DFT results

compound & space group & system & method & remark & result \\
\hline
Sb2Se2Te & R3m & -2.4% uniaxial strain along [1-100] & rVV10 & - & E_strained − E_unstrained 3.224 meV per atom; tension-positive uniaxial stress -1.431 GPa \\
GdGa3O6 & R3 & -2.4% strain applied along the [0001] axis & PET-OMat-S (machine-learned potential) & - & E_strained − E_unstrained 3.643 meV per atom; tension-positive uniaxial stress -4.428 GPa \\
LuSc3S4F4 & I4mm & (110) in-plane biaxial strain of +2.25%, no out-of-plane cell relaxation & GGA-PBEsol & - & E_strained − E_unstrained 11.57 meV per atom; average in-plane stress (tensile positive) 5.571 GPa \\
Ca3S2Se & P-3m1 & (10-10) in-plane biaxial strain of -3.6%, no out-of-plane cell relaxation & GGA-PBEsol & - & E_strained − E_unstrained 30.01 meV per atom; average in-plane stress (tensile positive) -6.053 GPa \\
CaGe3S4 & Pm & +2.4% biaxial strain in the (010) plane & LDA & doubtful: the cells may differ in a second way, such as a distortion that only some of them made, so their differences needn't come from the stated change & E_strained − E_unstrained 0.975 meV per atom \\
Cs5F4Cl & C2/m & strained +1.12% in shear between [100] and [010] & GGA-PBEsol & - & E_strained − E_unstrained 0.152 meV per atom; τ_shear 0.151 GPa \\
SrO3 & Aea2 & strained +4.5% in shear between [100] and [010] & GGA-PBEsol & - & E_strained − E_unstrained 2.822 meV per atom; τ_shear 1.434 GPa \\
Hf2SnS4Se2 & P-3m1 & strained +3.6% in shear between [0001] and [1-100] & r2SCAN+D3(BJ)-ATM & - & E_strained − E_unstrained 0.637 meV per atom; τ_shear 0.222 GPa \\
RbScTe2 & R-3m & +0.5% uniaxial strain along [1-100] & LDA & - & E_strained − E_unstrained 0.100 meV per atom; tension-positive uniaxial stress 0.235 GPa \\
Sn3GeO8 & P-4m2 & +1% biaxial strain parallel to (110) & rigid-ion Morse (force field) & - & E_strained − E_unstrained 1.976 meV per atom; average in-plane stress (tensile positive) 2.525 GPa \\
4H-SnS2 & P63mc & -2.4% strain applied along the [11-20] axis & rev-vdW-DF2 & - & E_strained − E_unstrained 5.004 meV per atom; tension-positive uniaxial stress -2.871 GPa \\
Ge2As2Te5 & P-3m1 & -0.75% strain applied along the [11-20] axis & rVV10 & - & E_strained − E_unstrained 0.339 meV per atom; tension-positive uniaxial stress -0.499 GPa \\
InAl3P2As2 & R3m & +2% biaxial strain parallel to (0001) & r²SCAN & - & E_strained − E_unstrained 9.414 meV per atom; average in-plane stress (tensile positive) 3.189 GPa \\
Pb2SnSe2Te & P-3m1 & (10-10) in-plane biaxial strain of +4.5%, no out-of-plane cell relaxation & GGA-PBEsol & - & E_strained − E_unstrained 39.30 meV per atom; average in-plane stress (tensile positive) 4.304 GPa \\
Mg3ZnO4 & Cmmm & (001) in-plane biaxial strain of +3.6%, no out-of-plane cell relaxation & r²SCAN & - & E_strained − E_unstrained 29.67 meV per atom; average in-plane stress (tensile positive) 13.36 GPa \\
quartz (SiO2) & P3221 & strained +6.75% in shear between [1-100] and [0001] & GGA-PBEsol & - & E_strained − E_unstrained 10.43 meV per atom; τ_shear 3.953 GPa \\
HgZn7S6Te2 & P3m1 & +3% biaxial strain parallel to (0001) & Stillinger-Weber (force field) & - & E_strained − E_unstrained 21.43 meV per atom; average in-plane stress (tensile positive) 4.574 GPa \\
ScGaZnO4 & R3m & +1.5% biaxial strain in the (0001) plane & MS-PBEl & - & E_strained − E_unstrained 3.923 meV per atom; average in-plane stress (tensile positive) 3.805 GPa \\
8H-ZnS & - & -2.4% biaxial strain parallel to (10-10) & r2SCAN+D3(BJ) & - & E_strained − E_unstrained 10.12 meV per atom; average in-plane stress (tensile positive) -3.539 GPa \\
Se2S & C2 & -0.5% biaxial strain in the (010) plane & r2SCAN+D3(BJ) & doubtful: it relaxed to a cell whose proportions differ from the given one's by over 8% & E_strained − E_unstrained 0.251 meV per atom; average in-plane stress (tensile positive) -0.310 GPa \\
AlB2N3 & Cm & -2% strain applied along the [100] axis & r2SCAN+rVV10 & - & E_strained − E_unstrained 3.049 meV per atom; tension-positive uniaxial stress -5.334 GPa \\
Zr4Mo4Al3Ga & Amm2 & +2.4% biaxial strain parallel to (001) & GGA-PBEsol & doubtful & E_strained − E_unstrained 18.68 meV per atom \\
Sc2ZrIn & P4/mmm & +2% biaxial strain parallel to (001) & PET-OMAD-S (machine-learned potential) & doubtful: it relaxed to a cell whose proportions differ from the given one's by over 8% & E_strained − E_unstrained 2.632 meV per atom; average in-plane stress (tensile positive) 0.906 GPa \\
In6NP2As3 & P3m1 & +1% biaxial strain parallel to (0001) & N12 & - & E_strained − E_unstrained 1.824 meV per atom; average in-plane stress (tensile positive) 1.249 GPa \\
KRhSe2 & R3m & +1.5% biaxial strain parallel to (0001) & GGA-PBEsol & - & E_strained − E_unstrained 3.981 meV per atom; average in-plane stress (tensile positive) 1.869 GPa \\
Ga2Te5 & I4/m & +2.4% biaxial strain parallel to (001) & GGA-PBEsol & - & E_strained − E_unstrained 3.831 meV per atom; average in-plane stress (tensile positive) 0.909 GPa \\
NaYSeTe & I212121 & -1.6% biaxial strain parallel to (001) & r²SCAN & - & E_strained − E_unstrained 1.775 meV per atom; average in-plane stress (tensile positive) -0.399 GPa \\
Be5Pt & F-43m & -2.4% biaxial strain parallel to (001) & r²SCAN & - & E_strained − E_unstrained 15.50 meV per atom; average in-plane stress (tensile positive) -12.20 GPa \\
Cu2In & C2/c & +1.2% biaxial strain in the (010) plane & CHGNet 0.3.0 (machine-learned potential) & - & E_strained − E_unstrained 1.090 meV per atom; average in-plane stress (tensile positive) 0.960 GPa \\
Fr6Se2IBr & P-6m2 & +1% biaxial strain parallel to (0001) & r²SCAN & - & E_strained − E_unstrained 0.504 meV per atom; average in-plane stress (tensile positive) 0.133 GPa \\
wurtzite ZnO & P63mc & +0.5% uniaxial strain along [1-100] & r2SCAN+D3(BJ) & - & E_strained − E_unstrained 0.106 meV per atom; tension-positive uniaxial stress 0.582 GPa \\
BeHgZn2S4 & R3m & -0.75% strain applied along the [1-100] axis & PET-OMAD-S+D3(BJ) (machine-learned potential) & - & E_strained − E_unstrained 0.250 meV per atom; tension-positive uniaxial stress -0.569 GPa \\